r2SCAN predicts that La6CoRh2Au [R3] has a nearest neighbours (La–Co) of 2.76 Å, a nearest neighbours (La–Rh) of 2.88 Å and a nearest neighbours (Rh–Au) of 3.00 Å.
r2SCAN+rVV10 predicts that TaTeSe [P3m1, no. 156] has a volume of 24.6 Å³ per atom.
r2SCAN gives LiAg2PaS4 [P2/m, no. 10] a calculated least direct gap of 0.75 eV and a calculated band gap with spin-orbit coupling of 0.54 eV.
r2SCAN gives CaHgF5 [C2/c, no. 15] an electron mass (along b) of 6.3 m_e, an electron mass (along c) of 10 m_e and an electron mass (normal to the bc plane) of 11 m_e.
HSE06 gives HfZr2TiN4 [P2/m] a calculated band gap of 0.00 eV.
r2SCAN gives Hf2NbAg [P4/mmm, no. 123] a plasma frequency of 4.98 eV, a rms Fermi velocity of 4.57 ×10⁵ m/s, a resistivity times mean free path of 9.42 ×10⁻¹⁶ Ω m², a lowest plasma frequency of 4.23 eV, a highest plasma frequency of 5.31 eV and a resistivity times mean free path along best axis of 8.24 ×10⁻¹⁶ Ω m².
r2SCAN predicts that Mg2Cu3Zn [R-3m, no. 166] has a plasma frequency of 7.71 eV, a rms Fermi velocity of 9.61 ×10⁵ m/s, a resistivity times mean free path of 8.58 ×10⁻¹⁶ Ω m², a lowest plasma frequency of 7.42 eV, a highest plasma frequency of 8.27 eV and a resistivity times mean free path along best axis of 7.58 ×10⁻¹⁶ Ω m².
r2SCAN+U predicts that MgNiAl4O8 [R3m, no. 160] has a net magnetic moment of 0.00 μB per atom.
r2SCAN predicts that SrBi(CO3)2 [C2/c, no. 15] has a states at Fermi level with spin-orbit coupling of 0.02 per eV per atom.
r2SCAN predicts that Mg2Rh5GeSi2 [P4/mbm, no. 127] has a volume of 14.6 Å³ per atom.
r2SCAN + spin-orbit coupling predicts that Cs2NaAl3F12 [R-3m, no. 166] has a valence spin splitting of 0.00 meV, a valence spin splitting coefficient α of 0.00 eV Å, a conduction spin splitting of 0.00 meV and a conduction spin splitting coefficient α of 0.00 eV Å.
r2SCAN+rVV10 predicts that La6Sb3Se2S [C2/m, no. 12] has an elastic constant (C44) of 69.5 GPa, an elastic constant (C55) of 28.8 GPa, an elastic constant (C66) of 26.4 GPa, an elastic constant (C15) of 20.5 GPa, an elastic constant (C25) of -10.7 GPa and an elastic constant (C35) of -8.0 GPa.
r2SCAN+U predicts that FeBPO4(OH)2 [P3_221, no. 154] has an electron density of states mass of 6.3 m_e, an effective density of conduction states at 300 K of 4e+20 per cm³, a distance to the next conduction band of its spin of 0.00 eV, a distance to the conduction bottom of the other spin of 0.65 eV, a hole mass of 16 m_e and a hole density of states mass of 11 m_e.
r2SCAN gives MoZn [I4/mmm, no. 139] an interband ε2 (3 eV) of 18 and an interband ε2 (5 eV) of 12.
r2SCAN gives Ca2NiPtP2 [Pmc2_1, no. 26] an elastic constant (C11) of 147 GPa, an elastic constant (C12) of 41.5 GPa, an elastic constant (C13) of 50.3 GPa, an elastic constant (C22) of 244 GPa, an elastic constant (C23) of 72.1 GPa and an elastic constant (C33) of 195 GPa.
r2SCAN shifted to the HSE06 gap predicts that La12SnGe4S28 [P1] has a refractive index at 589 nm (at 8° from a) of 2.68, a refractive index at 589 nm (nearly perpendicular to the ab plane) of 2.69 and a refractive index at 589 nm (at 3° from b) of 2.70.